Computed values

PBEsol+DMFT at 600 K gives LiSrCrF6 (P-31c) (double counting: following, kelvin: 600) an average long-lived magnetic moment of the Cr atoms from DMFT of 2.9 μ_B.

DFT-r2SCAN gives Na2PdH6 (Fm-3m) a V/N of 10.7 Å³/atom.

DFT-r2SCAN gives Rb4Sn9 (I4mm) a magnetization M of 0.00 Bohr magnetons per atom.

DFT-r2SCAN predicts that MgAuF7 (Imma) has a formation energy from the elements of -1.93 eV atom⁻¹.

r2SCAN+rVV10 predicts that SrHg3 (P6_3/mmc) has a formation energy from the elements of -0.48 eV atom⁻¹.

r2SCAN+rVV10 gives Sr2C6(CO3)I2 (Amm2) a V/N of 17.9 Å³/atom.

DFT-r2SCAN gives CuMnO3 (R3c) a magnetization M of 0.40 Bohr magnetons per atom.

r2SCAN+D4 gives NbTeSe (P63mc) a formation energy from the elements of -0.78 eV atom⁻¹.

DFT-PBEsol predicts that TmTi3Bi4 (Fmmm) has a V/N of 22.6 Å³/atom.

DFT-HSE06 predicts that Cs2NbHO3 (Cm) has a theoretical minimum direct band gap of 4.35 eV.

r2SCAN+U+rVV10 gives MnRuOBr4 (P2/m) a crystal density of 4.84 g cm⁻³ and an energy relative to competing phases of 23 meV per atom.

DFT-r2SCAN predicts that CoTiO3 (R3c) has a stabilization energy of the best altermagnetic state over the best non-altermagnetic state of 9.2 meV per magnetic atom.

DFT-r2SCAN predicts that HgCr2Se4 (P63mc) has a formation energy from the elements of -0.64 eV atom⁻¹.

DFT-r2SCAN gives RbMnI3 (I4/mcm) a theoretical minimum direct band gap of 2.57 eV.

DFT-r2SCAN gives Rb3CuCoO5 (P1) a largest atomic magnetic moment of 2.76 μ_B, a net magnetization of 0.00 T and a FM stabilisation energy against the most favourable competing order of -311 meV per magnetic atom.

AFQMC on cohesion (with the RPA's size correction) predicts that RbKO (F-43m) has an auxiliary-field QMC cohesive energy E_coh of 2.59 eV atom⁻¹ and a fraction of the cohesive energy due to electron correlation of 60 %.

DFT-r2SCAN gives Rh5B (Cmcm) a crystal density of 11.57 g cm⁻³, an energy relative to competing phases of 50 meV per atom, a cohesive energy E_c of 5.67 eV atom⁻¹ and a total density of states (TDOS) at E_F of 1.34 per eV per atom.

DFT-r2SCAN gives La2InGa2 (Cmmm) a magnetization M of 0.00 Bohr magnetons per atom.

DFT-PBE predicts that Ar2NaSbF6 (Fm-3m) has a formation energy from the elements of -1.94 eV atom⁻¹.

DFT-PBE gives Li4BN5 (P4/mmm) a theoretical electronic band gap of 3.16 eV.

DFT-r2SCAN predicts that In2AlF5 (P4/mmm) has a crystal density of 4.05 g cm⁻³, an energy relative to competing phases of 92 meV per atom and a cohesive energy E_c of 4.38 eV atom⁻¹.

r2SCAN+rVV10 gives LiBePS4 (P-42c) a formation energy from the elements of -0.80 eV atom⁻¹.

DFT-PBE predicts that Mn2FePt (P4/mmm) has a crystal density of 11.45 g cm⁻³, an energy relative to competing phases of 40 meV per atom, a cohesive energy E_c of 4.76 eV atom⁻¹ and a total density of states (TDOS) at E_F of 0.64 per eV per atom.

DFT-r2SCAN gives CsZnVF6 (Imma) a largest atomic magnetic moment of 1.51 μ_B, a net magnetization of 0.00 T and a FM stabilisation energy against the most favourable competing order of -2 meV per magnetic atom.